DFT results

clean GaN(10-10), reaction PH3(g) → PH2* + H* (dissociative adsorption; PH2 goes to the Ga atom and H to the N atom) at two top atoms that face each other across a trough (bare Ga and bare N), 1.32 nm² cell by transition-state theory on rev-vdW-DF2//r2SCAN+rVV10 (remark: r2SCAN+rVV10 missed its lab check on barriers) → log10 of the rate constant in s⁻¹ from the adsorbed state at 700 °C 12.0, log10 of the rate constant in s⁻¹ from the adsorbed state at 900 °C 12.1, log10 of the rate constant in s⁻¹ from the adsorbed state at 1100 °C 12.3